Computed values

With DFT (PBEsol), we obtain for ReO3-type tungstia an incompressibility of 247 GPa. Experimentally, WO3 (P21/c) has a bulk modulus of 27 GPa. With MACE-MPA-0+D3(BJ) (machine-learned potential), we obtain for GaSSeTl (space group P3m1) an incompressibility of 29 GPa. Calculations on Al2As3In (space group P3m1) with PET-OMat-S (machine-learned potential) yield an incompressibility of 59 GPa. Calculations on CoPdSi2 (space group P4/mmm) with PET-OMat-S (machine-learned potential) yield an incompressibility of 166 GPa. With PW91, we obtain for NaCl-type lanthanum monosulphide an incompressibility of 81 GPa. Experimentally, it has a bulk modulus of 89 GPa. Calculations on CoFeNi2 (space group P4mm) with MEAM (force field) yield an incompressibility of 192 GPa. Calculations on ZrTi3Si4 (space group Pm) with PET-OMat-S (machine-learned potential) yield an incompressibility of 142 GPa. Calculations on AlInZr4 (space group P-6m2) with PET-OMAD-S (machine-learned potential) yield an incompressibility of 100 GPa.